Within PBE0-D3(BJ) on a saddle from the learned potential OrbMol-v2, the gas-phase oxidative addition Ru(PhEt) + H2 → RuH2(PhEt) (PhEt: ethylbenzene) (remark: not checked against measurements; DFT didn't confirm this saddle) is found to have a transition-state electronic energy relative to the separated reactants (triplet path, step 1 of 2) of -9.6 kJ/mol.